{"compound": "indium gallium zinc oxide", "space_group": "P2/m", "system": "(Li_Zn–Sn_Ga) defect complex, Ga and Zn ordered in rows, charge +1, spin 1/2, about C1 symmetry, nucleus: O with 2 Ga at 1.91 to 2.12 Å and 2 Zn at 1.97 to 2.01 Å, 2.69 Å from the atom with the most spin", "method": "HSE", "¹⁷O hyperfine coupling (Axx + Ayy + Azz)/3 [MHz]": -6.67, "uniaxial hyperfine constant b of the oxygen-17 nucleus (A∥ = a + 2b) [MHz]": -7.34, "¹⁷O quadrupole coupling constant [MHz]": -2.09, "η_EFG": 0.88, "integrated spin magnetization in the atom's Voronoi volume [electrons]": 0.039, "PAW-sphere s spin population of the atom [electrons]": 0.001}
{"compound": "dissociation step Mo(HI)(NH)I(ad) → Mo(NH)I(ad) + HI(ad) on β-Mo2N(001) with mixed Mo/N termination", "method": "harmonic transition-state theory on rev-vdW-DF2", "remark": "this method missed its lab check on barriers; the program warned about an electronic state", "decadic logarithm of the forward rate coefficient in s⁻¹ at 200 °C": 12.4, "decadic logarithm of the forward rate coefficient in s⁻¹ at 300 °C": 12.5, "decadic logarithm of the forward rate coefficient in s⁻¹ at 400 °C": 12.5, "log10 of the reverse rate coefficient in s⁻¹ per surface site at 300 °C, for unit coverages of the reacting species": 9.1}
{"compound": "unsupported (100) thin film of fluorite-structured CeO2 (Fm-3m) with 6 cation layers", "system": "in-plane lattice relaxed, with areas as cut, bare", "method": "HSE06 on r2SCAN+rVV10 geometries", "remark": "not checked against measurements; the k-mesh can miss a band edge", "IP (average of both sides) [eV]": 8.16, "χ (mean of both faces) [eV]": 4.94, "calculated bandgap (counting any surface states) [eV]": 3.22}
{"compound": "baddeleyite-type hafnium dioxide", "system": "(C_O–Sn_Hf) defect complex, on the O site with 4 Hf neighbours at a mean 2.20 Å, net spin 1 μB at charge -1 and 0 μB at charge -2", "method": "HSE", "remark": "one charge is never the lowest (negative U); the host also self-traps holes; such values missed their lab check", "emission bandwidth at 0 K for hole capture by a center of charge -2 [eV]": 0.50}
{"compound": "gas-phase ligand exchange PtH2(MeCp)(CH3) + AlH3 → PtH3(MeCp) + AlH2(CH3)", "method": "ωB97X-D3(BJ)", "298 K reaction entropy at 1 bar [J/(mol K)]": 29.6, "ΔZPE_rxn [kJ mol⁻¹]": 0.9}
{"compound": "CCCHCC on the Al-precovered (14.3 atoms nm⁻²), Al/Co-terminated CoAl(110) surface", "system": "0.91 nm² cell", "method": "rev-vdW-DF2", "remark": "the surface itself rearranges", "d_min(C–Al), adsorbate C to surface Al [Å]": 1.96, "longest intra-adsorbate C-C bond length [Å]": 1.45, "r(C–H) within the adsorbate [Å]": 1.09}
{"compound": "a-In-Zn-O (cation ratio In:Zn = 5:1)", "system": "In atom (with a share of the trapped electrons; neighbours O at 2.17, 2.25, 2.30, 2.32 and 2.45 Å; nearest metal Zn at 2.79 Å; 3.53 Å from the defect) at interstitial H (charge -1; as a hydroxyl; nearest metals Zn at 2.4 Å, In at 2.6 Å, In at 2.6 Å, In at 2.7 Å and In at 2.9 Å)", "method": "r²SCAN", "remark": "not checked against measurements; a learned potential made the glass; metals trap two of the electrons, and in HSE06 such forms are almost never as stable as charge +1; includes a lasting rearrangement of the glass; without the cell's charged background, about 0.2 eV higher per unit of positive charge; with the core hole its sign may differ", "In 1s binding energy shift in the initial-state approximation, relative to the In mean in the pristine film [eV]": 0.42, "initial-state chemical shift of the In 1s XPS binding energy from the same atom's defect-free value [eV]": 0.68}
{"compound": "hydroxylated α-Al2O3(0001) slab carrying 15.3 bridging OH groups per square nanometre", "system": "reaction O-H* + O-Ta(NtBu)(NEt2)2* → (O)2Ta(NtBu)(NEt2)* + HNEt2 (later ligand exchange; following O-H* + Ta(NtBu)(NEt2)3 → O-Ta(NtBu)(NEt2)2* + HNEt2; the grafted Ta is bonded to one O and two OH of the surface), 1.37 nm² cell", "method": "r2SCAN+rVV10", "zero-point correction to the activation barrier (from the start of the path) [eV]": -0.09, "ΔZPE (reactants → separated products) [eV]": -0.01}